## ordered Sc0.5In0.5N, (010) slab, thickness ≈ 9 Å
PBEsol results
IP: 4.19 eV

## PtS2 in P-3m1, sheet, 1 layer
rSCAN results
IP: 6.73 eV

## In3PAsSb in Imm2, #44, (100) facet, 6.5 Å thin film
LDA results
IP: 4.81 eV

## In3Ga2P4As in R3m, #160, (11-20) facet, 4.1 Å thin film
PBEsol results
IP: 5.37 eV

## WSSe in C2/m, #12, two-dimensional (2D) nanosheet, 2-layer
LDA results
IP: 5.32 eV

## HfO2 in P4_2/nmc, #137, (100) facet, 7.2 Å thin film
r²SCAN results
IP: 6.13 eV

## GaAlPSb in R3m, #160, (11-20) facet, 6.1 Å thin film
PBE results
IP: 5.02 eV

## ordered Sc0.8Ga0.2N in C2/m, #12, (110) facet, 11.9 Å thin film
PBEsol results
IP: 3.57 eV

## HfSe3, two-dimensional (2D) nanosheet
PBEsol results
IP: 5.17 eV

## LiBiO3 in R-3c, #167, (11-20) facet, 5.5 Å thin film
PBE results
IP: 6.97 eV

## 2H-SnS2 in P-3m1, #164, two-dimensional (2D) nanosheet, 1 monolayer
HSE06@PBE results
IP: 7.32 eV
experimental value: SnS2 (P-3m1): ionisation energy = 6.44 eV (single crystal, 300 K, slight surface contamination, possible band bending, XPS)

## Y2O3 in R-3c, #167, (0001) facet, 7.5 Å thin film
LDA results
IP: 4.57 eV